Crystal & Symmetry & Case & Theory & Remark & Result \\
\hline
Li2PaSnSe4 & P2/m & - & r²SCAN & - & formation energy from the elements -1.2 eV/atom \\
tetragonal Hf-Ni-Rh-Zn compound HfNiRh$_{4}$Zn$_{2}$ & P4/mmm, #123 & - & r2SCAN + spin-orbit coupling & - & MCA energy -0.20 meV per magnetic atom \\
cubic antiperovskite Sr$_{3}$BiN & - & V$_\text{Bi}$ defect & HSE & further charges may be stable & (+2/+1) charge transition level above the VBM 0.14 eV; (+2/+1) charge transition level below the CBM 0.78 eV; (+1/0) charge transition level above the VBM 0.92 eV; donor ionization energy (+1/0) 0.00 eV \\
orthorhombic lanthanum silicide La$_{3}$Si & Cmcm, #63 & - & r²SCAN & - & electric field gradient (EFG) V$_{zz}$ at silicon nuclei -1.43 ×10²¹ V/m²; EFG asymmetry parameter η at the Si site 0.90 \\
BiSbTe3 & P2/m & electrons & r2SCAN + spin-orbit coupling & The undoped crystal's own electrons and holes change the coefficient by 10 μV/K or more up to 10¹⁹ per cm³ at 300 K, up to 10¹⁹ at 600 K and up to 10²⁰ at 900 K, and the second set's often at heavier doping and lower temperature too. Those values, of which some even have their sign reversed, hang on the gap, and on giving electrons and holes the same relaxation time. r2SCAN usually makes a gap too narrow. HSE06 gives these bands a gap of 0.12 eV & S at carrier concentration 1e+18 cm⁻³ and T = 900 K 27 uV/K; S at carrier concentration 1e+19 cm⁻³ and T = 900 K 8 uV/K \\
Ca5Au3 & P63/mcm & 197Au Mössbauer spectrum & r²SCAN & - & quadrupolar splitting for Au 0.82 mm/s; electric field gradient (EFG) V$_{zz}$ at gold nuclei 7.71 ×10²¹ V/m²; EFG asymmetry parameter η at the Au site 0.19 \\
cubic vanadium gold germanide V$_{6}$AuGe & Pm$\bar{3}$, #200 & - & r2SCAN + spin-orbit coupling & - & magnetocrystalline anisotropy energy per unit volume -0.15 MJ/m³; MCA energy -0.018 meV per magnetic atom \\
HgGa4As4Se & R3m & holes & HSE06 + spin-orbit coupling & - & largest ratio of power factor to scattering time at 600 K with a thermopower of at least 100 μV/K in magnitude 11 ×10¹⁰ W/(m K² s) \\
orthorhombic niobium gold boride Nb$_{2}$AuB$_{2}$ & Cmmm, #65 & Mössbauer signal from 197Au nuclei & r²SCAN & - & quadrupolar splitting for Au 1.11 mm/s; electric field gradient (EFG) V$_{zz}$ at gold nuclei 9.70 ×10²¹ V/m²; EFG asymmetry parameter η at the Au site 0.69 \\
monoclinic Ba-Pd-Ga compound Ba$_{8}$PdGa$_{2}$ & C2/m, #12 & - & r²SCAN & - & absolute value of eQV_zz/h at the gallium nucleus 17.6 MHz; Ga NQR frequency ν$_{NQR}$ (highest line) 9.58 MHz \\
GaN–Al$_{0.8}$La$_{0.2}$O$_{1.09}$N$_{0.27}$ interface & - & - & r²SCAN & a learned potential made the glass & gate dielectric density 3.785 g/cm3; insulator's high-frequency relative permittivity ε$_{∞}$ 3.326 \\
monoclinic strontium iridium germanide Sr$_{2}$Ir$_{2}$Ge & C2/c, #15 & - & r²SCAN & - & electric field gradient (EFG) V$_{zz}$ at iridium nuclei -21.3 ×10²¹ V/m²; EFG asymmetry parameter η at the Ir site 0.70 \\